DFT results

1. Mg4Ta2O9(0001) covered by LaPd3(111): r2SCAN+rVV10 with HSE06 band edges (remark: this method failed a lab check: a barrier's change between two metals on one substrate) barrier height ΦBn 1.48 eV, barrier height ΦBp 4.40 eV
2. IGZO(11-20) with a KPrS2(10-14) overlayer: r2SCAN+rVV10 interface separation energy 0.80 J m-2, minimum interfacial distance 2.23 Å, interfacial dipole -0.45 eV
3. bismuth(0001)/molybdenum disilicide (101) stack: r2SCAN+rVV10 work of interfacial separation per unit area 0.97 J m-2, work of adhesion (capped at twice the metal surface energy) 0.62 J m-2, angle of contact 0 deg, interfacial spacing d 2.10 Å
4. amorphous SiO2/largely crystalline HfO2 with an oxide layer of 50% Ge and 50% Zr: r²SCAN (remark: a learned potential made the glass) threshold voltage shift ΔVth -0.046 V, thickness increment Δt 2.704 Å, energy per cation relative to the crystalline oxide 0.390 eV
5. gadolinium niobate (010) with an AuSn(0001) overlayer: r2SCAN+rVV10 minimum interfacial distance 2.28 Å, interfacial dipole -0.06 eV
6. a-HfSiO4 with a crystalline titanium carbide metal gate, with 2 interfacial O atoms per nm²: r2SCAN with HSE06 band edges (remark: a learned potential made the glass; doubtful) barrier height ΦBp 4.881 eV
7. MgGa2 deposited on CdZnTe2(001): r²SCAN interfacial energy γ -0.02 J m-2
8. HfIr3 on InGaAs2(001): r²SCAN interfacial energy γ 0.79 J m-2
9. SiGe(110)/copper indium sulfide (110) junction: r2SCAN+rVV10 with HSE06 band edges (remark: not checked against measurements) valence-band offset (SiGe minus CuInS2) 0.92 eV, conduction-band offset (SiGe minus CuInS2) 0.74 eV
10. NbGa3(101) with a lanthanum antimonide (100) overlayer: r2SCAN+rVV10 interface separation energy 1.76 J m-2, minimum interfacial distance 2.56 Å, work function of LaSb minus that of NbGa3 -0.60 eV
11. substitutional O on the As site at the Au(001)/GaAs(001) interface, 1.56×10¹⁴ per cm²: r²SCAN (remark: an idealized interface; this method failed its lab check on Si and Ge) energy to transfer the dopant from the GaAs interior to the interface -1.10 eV, ΔSBH for electrons (doped − undoped) -0.25 eV
12. Cu2As deposited on InAlP2(110): r2SCAN with HSE06 band edges (remark: this method failed its lab check) barrier height ΦBn 1.24 eV, barrier height ΦBp 0.99 eV